Simulation summary

RPBE predicts that CsCl-type ruthenium monosilicide (Pm3̄m) has a percentage deviation of the relaxed volume from the rev-vdW-DF2 result of 1.9 %.
optB88-vdW predicts that MnP-type nickel monosilicide (Pnma) has a percentage deviation of the relaxed volume from the rev-vdW-DF2 result of 1.6 %.
RPBE gives CaF2-type cobalt disilicide a percentage deviation of the relaxed volume from the rev-vdW-DF2 result of 2.3 %.
optB88-vdW gives B2 nickel monoaluminide a percentage deviation of the relaxed volume from the rev-vdW-DF2 result of 0.7 %.
optB88-vdW predicts that D022 tantalum trialuminide (I4/mmm) has a percentage deviation of the relaxed volume from the rev-vdW-DF2 result of 0.6 %.
optB88-vdW predicts that MnP-type platinum monosilicide has a percentage deviation of the relaxed volume from the rev-vdW-DF2 result of 1.9 %.
RPBE predicts that alpha-elemental tantalum has a percentage deviation of the relaxed volume from the rev-vdW-DF2 result of 3.6 %.
r2SCAN+rVV10 predicts that hexagonal niobium disilicide has a percentage deviation of the relaxed volume from the rev-vdW-DF2 result of -1.5 %.